DFT results

DFT (r2SCAN) gives Cs2Ca2BrCl5 [I4/mmm] (remark: doubtful: it includes the strain energy of another functional's geometry) an alloy formation enthalpy from the Pm-3m parent compounds CsCaBr$_{3}$ and CsCaCl$_{3}$ of 2.662 meV atom⁻¹.